{"compound": "1T-silicon ditelluride", "space_group": "P-3m1", "method": "hybrid DFT (HSE06)", "calculated band gap Eg [eV]": 0.00}
{"compound": "LuZnAsO", "space_group": "P4/nmm", "method": "DFT-PBEsol", "stiffness matrix element C13 [GPa]": 44.19, "stiffness matrix element C33 [GPa]": 126.6, "stiffness matrix element C44 [GPa]": 22.01, "Voigt-Reuss-Hill Poisson ratio ν_VRH": 0.302, "isotropic aggregate VP [km s⁻¹]": 4.021, "polycrystalline shear wave velocity [km s⁻¹]": 2.141}
{"compound": "Cs2La2ZnCdTe6", "space_group": "Amm2", "method": "DFT (r2SCAN)", "hole effective mass (harmonic mean over directions) [m0]": 0.528, "highest zone-center phonon frequency of the computed cell [cm^-1]": 183.9, "ΔE_mix vs. Cmcm CsLaCdTe3 and Cmcm CsLaZnTe3 [meV/atom]": 0.564}
{"compound": "Mg2HfO4", "space_group": "Fd-3m", "method": "DFT (r2SCAN)", "volume [A^3/atom]": 11.3}
{"compound": "Cd6S3Se2Te", "space_group": "P3m1", "method": "hybrid DFT (HSE06)", "calculated band gap Eg [eV]": 0.76}
{"compound": "MoVC", "space_group": "P2_1/m", "method": "DFT (LDA)", "E_form [eV/atom]": -0.36}
{"compound": "CrRh2Sn", "space_group": "I4/mmm", "system": "under uniaxial strain of -2% in the [110] direction", "method": "HSE03", "D(E) averaged from about 0.4 eV below to about 0.4 eV above EF [states/eV per atom]": 0.341, "largest single-site spin moment (m_max) [μB]": 3.476, "strain energy [meV/atom]": 4.962, "σ_uniaxial (tensile > 0) [GPa]": -5.442}
{"compound": "niobium", "space_group": "Fddd", "method": "HISS", "wavenumber of the lowest-lying optical phonon at the Brillouin zone centre (negative if imaginary) [cm^-1]": -36.66}
{"compound": "RbAgPbF6", "space_group": "P312", "method": "DFT-PBEsol", "wavenumber of the lowest-lying optical phonon at the Brillouin zone centre (negative if imaginary) [cm^-1]": 34.11}
{"compound": "Ti4SnGeAs2Te4", "space_group": "I-42m", "method": "HSE06+D3(BJ)", "B0 [GPa]": 111}
{"compound": "Mg2Cd3HgTe6", "space_group": "P3m1", "method": "mBEEF", "remark": "doubtful: it includes the strain energy of another functional's geometry", "E_form [eV/atom]": -0.66}
{"compound": "Sn3NiN", "space_group": "Cmcm", "method": "DFT-PBEsol", "E_form [eV/atom]": 0.16}